DFT results

formula & symmetry & method & pure quadrupole resonance frequency of ⁷Li [MHz] & CQ(⁷Li) [MHz] \\
\hline
BeCLi2 & #156 & r2SCAN & 0.271 & 0.543 \\
orthorhombic LiMgN & - & r2SCAN & 0.082 & 0.163 \\